DFT results

DFT-r2SCAN predicts that antisite nitrogen on the silicon sublattice (N(Si)) in β-Si₃N₄ (in the q = +1 charge state) (remark: such values missed their lab check) has an initial-state N 1s binding-energy shift from the perfect crystal (one atom 0.0 Å from the defect's centre) of 9.17 eV, an initial-state N 1s binding-energy shift from the perfect crystal (mean over 3 atoms 1.5 Å from the defect's centre, the lower in value of 2 sorts there) of 2.39 eV, an initial-state N 1s binding-energy shift from the perfect crystal (one atom 1.5 Å from the defect's centre, the higher in value of 2 sorts there) of 2.45 eV, an initial-state N 1s binding-energy shift from the perfect crystal (one atom 3.1 Å from the defect's centre) of 0.35 eV, an initial-state N 1s binding-energy shift from the perfect crystal (one atom 3.3 Å from the defect's centre) of 0.46 eV and an initial-state N 1s binding-energy shift from the perfect crystal (one atom 3.4 Å from the defect's centre) of 0.41 eV.